{"compound": "non-crystalline As2Se3", "system": "reaction As-Se + H2 → As-H + H-Se of one molecule with one As-Se bond, in the pre-reactive complex for attack at As in 3-fold Se coordination, at a typical 2.42 Å bond to a leaving Se that links 2 As at an angle of 91°", "method": "r²SCAN+rVV10", "remark": "a learned potential made the glass", "distance of the departing selenium atom from the attacked arsenic atom [Å]": 2.42, "distance from the molecule-derived attacking H to the attacked As site [Å]": 3.38, "r(attacking H···transferred H) [Å]": 0.75, "distance between the leaving-group selenium and the transferring hydrogen [Å]": 5.69}